DFT results

1. monoclinic Sc$_{2}$In$_{2}$Al$_{2}$GaN$_{7}$ [Cm, #8]: PBEsol harmonic average of the effective mass of holes over crystal directions 0.955 m0
2. cubic ZrRhAs [F$\bar{4}$3m, #216]: LDA harmonic average of the effective mass of holes over crystal directions 0.357 m0
3. cubic Mg$_{6}$SiCTe$_{2}$ [Fm$\bar{3}$m, #225]: PBEsol harmonic average of the effective mass of holes over crystal directions 0.233 m0, Hill-averaged shear modulus G$_{H}$ 34.00 GPa, Young's modulus E in the Hill approximation 85.14 GPa, highest Γ-point phonon frequency of the simulation cell 562.8 cm⁻¹, ν$_{H}$ 0.252, polycrystalline P-wave velocity 5.419 km/s
4. tetragonal LuAlH$_{4}$F$_{2}$ [I4/mmm, #139]: PBEsol+D3(BJ) (remark: doubtful) harmonic average of the effective mass of holes over crystal directions 0.642 m0
5. monoclinic CaMg$_{3}$Ti$_{4}$O$_{12}$ [Pm, #6]: r2SCAN harmonic average of the effective mass of holes over crystal directions 0.925 m0
6. monoclinic Li$_{2}$MgZrSe$_{4}$ [P2/m, #10]: PBEsol harmonic average of the effective mass of holes over crystal directions 0.386 m0, Hill-averaged shear modulus G$_{H}$ 30.17 GPa, Young's modulus E in the Hill approximation 74.91 GPa, ν$_{H}$ 0.241, polycrystalline P-wave velocity 4.376 km/s, transverse sound velocity v$_{t}$ of the polycrystalline aggregate 2.555 km/s
7. Pb2CdO2Cl2 [C2/m]: optB88-vdW harmonic average of the effective mass of holes over crystal directions 1.413 m0
8. orthorhombic LiZnCl$_{3}$ [Cmc2$_{1}$, #36], sheet, 2 layers: vdW-DF3-opt2 harmonic average of the effective mass of holes over crystal directions 4.438 m0
9. orthorhombic Y$_{3}$AlInN$_{5}$ [Imm2, #44]: PBEsol harmonic average of the effective mass of holes over crystal directions 0.513 m0, highest Γ-point phonon frequency of the simulation cell 630.9 cm⁻¹
10. monoclinic BaSn$_{2}$O$_{3}$ [C2/c, #15]: r2SCAN harmonic average of the effective mass of holes over crystal directions 0.731 m0
11. monoclinic AsSe$_{2}$ [C2/m, #12], sheet, 1 layer: r2SCAN+D3(BJ) harmonic average of the effective mass of holes over crystal directions 0.260 m0
12. orthorhombic Cs$_{2}$Pt$_{3}$Te$_{4}$ [Fmmm, #69]: r2SCAN harmonic average of the effective mass of holes over crystal directions 0.882 m0